Computed values

* Ba3P2Se8 (R-3m): PBEsol VRH shear modulus G 15.50 GPa, Young's modulus (Voigt–Reuss–Hill average) 40.92 GPa, elastic constant C11 70.82 GPa, elastic constant C12 36.39 GPa, elastic constant C13 15.39 GPa
* H4KNaRb2 (Cmmm): BEEF-vdW VRH shear modulus G 7.42 GPa, Young's modulus (Voigt–Reuss–Hill average) 18.39 GPa, Voigt-Reuss-Hill Poisson ratio ν_VRH 0.240, longitudinal sound velocity vl (polycrystalline) 3.266 km/s, shear sound speed (polycrystalline) 1.911 km/s
* CaCuLa2Sr (P4/mmm): MACE-MPA-0 (machine-learned potential) VRH shear modulus G 10.72 GPa, Young's modulus (Voigt–Reuss–Hill average) 28.44 GPa, elastic constant C11 42.81 GPa, elastic constant C12 25.85 GPa, elastic constant C13 17.57 GPa, elastic constant C33 39.38 GPa
* As3In4P (P-4m2): r2SCAN VRH shear modulus G 30.33 GPa, Young's modulus (Voigt–Reuss–Hill average) 77.96 GPa, elastic constant C11 107.7 GPa, elastic constant C12 26.55 GPa, elastic constant C13 47.25 GPa
* Hf3ScZr2 (P-62m): PET-OMat-S (machine-learned potential) VRH shear modulus G 55.59 GPa, Young's modulus (Voigt–Reuss–Hill average) 139.4 GPa, elastic constant C11 169.7 GPa, elastic constant C12 49.00 GPa, elastic constant C13 56.00 GPa, elastic constant C33 188.5 GPa
* Ga2MgSb4Si (I-42m): PET-OMat-S+D3(BJ) (machine-learned potential) VRH shear modulus G 25.41 GPa, Young's modulus (Voigt–Reuss–Hill average) 64.87 GPa, elastic constant C11 72.34 GPa, elastic constant C12 37.33 GPa, elastic constant C13 36.83 GPa, elastic constant C33 68.39 GPa
* LiHfIrSn (F-43m): PET-MAD-S 1.6+D3(BJ) (machine-learned potential) VRH shear modulus G 60.69 GPa, Young's modulus (Voigt–Reuss–Hill average) 159.3 GPa, elastic constant C11 189.7 GPa, elastic constant C12 117.5 GPa, elastic constant C44 86.01 GPa, Voigt-Reuss-Hill Poisson ratio ν_VRH 0.312
* Hf3MoN (Pm-3m): SevenNet-0 (machine-learned potential) VRH shear modulus G 42.64 GPa, Young's modulus (Voigt–Reuss–Hill average) 118.7 GPa, elastic constant C11 331.1 GPa, elastic constant C12 107.4 GPa, elastic constant C44 19.36 GPa, Voigt-Reuss-Hill Poisson ratio ν_VRH 0.391
* Mg3O5Zn2 (R-3m): MACE-MPA-0 (machine-learned potential) VRH shear modulus G 81.27 GPa, Young's modulus (Voigt–Reuss–Hill average) 208.4 GPa, elastic constant C11 292.0 GPa, elastic constant C12 98.62 GPa, elastic constant C13 85.75 GPa, elastic constant C33 309.6 GPa
* Au4Bi3Ca4Sb (P-43m): PET-MAD-S 1.6 (machine-learned potential) VRH shear modulus G 26.46 GPa, Young's modulus (Voigt–Reuss–Hill average) 68.56 GPa, ω_max(Γ) of the simulation cell 195.6 cm^-1, E_mix (ref. AuCaBi and AuCaSb, both F-43m) 0.984 meV/atom, Voigt-Reuss-Hill Poisson ratio ν_VRH 0.295, longitudinal sound velocity vl (polycrystalline) 3.251 km/s
* Hf2ZnCu (P4/mmm): PET-OMAD-S (machine-learned potential) VRH shear modulus G 35.88 GPa, Young's modulus (Voigt–Reuss–Hill average) 98.02 GPa, elastic constant C11 143.5 GPa, elastic constant C12 110.4 GPa, elastic constant C13 113.3 GPa, elastic constant C33 137.1 GPa
* Ca3PbSe6Sn2 (C2/m): PBEsol VRH shear modulus G 29.64 GPa, Young's modulus (Voigt–Reuss–Hill average) 75.11 GPa, ω_max(Γ) of the simulation cell 177.0 cm^-1, E_mix (ref. CaPbSe2 and CaSnSe2, both P4/mmm) 0.477 meV/atom, Voigt-Reuss-Hill Poisson ratio ν_VRH 0.267, longitudinal sound velocity vl (polycrystalline) 4.132 km/s
* Ag4BaIn4Sr3 (Pm): PET-OMat-S (machine-learned potential) VRH shear modulus G 12.31 GPa, Young's modulus (Voigt–Reuss–Hill average) 33.12 GPa, Voigt-Reuss-Hill Poisson ratio ν_VRH 0.345, longitudinal sound velocity vl (polycrystalline) 2.918 km/s, shear sound speed (polycrystalline) 1.419 km/s, Debye temperature derived from elastic moduli 154.1 K
* In4Ga3N3As4 (R3m): PET-OMAD-S (machine-learned potential) VRH shear modulus G 25.20 GPa, Young's modulus (Voigt–Reuss–Hill average) 68.20 GPa, elastic constant C11 107.1 GPa, elastic constant C12 63.87 GPa, elastic constant C13 49.99 GPa, elastic constant C33 158.3 GPa
* Al8PAs6Sb (R3m): PET-OMat-S (machine-learned potential) VRH shear modulus G 38.07 GPa, Young's modulus (Voigt–Reuss–Hill average) 95.59 GPa, elastic constant C11 120.8 GPa, elastic constant C12 38.82 GPa, elastic constant C13 33.23 GPa, elastic constant C33 134.1 GPa
* MgHg2ZnTe4 (P3m1): PBEsol VRH shear modulus G 13.94 GPa, Young's modulus (Voigt–Reuss–Hill average) 37.60 GPa, elastic constant C11 59.95 GPa, elastic constant C12 33.27 GPa, elastic constant C13 27.81 GPa, elastic constant C33 74.51 GPa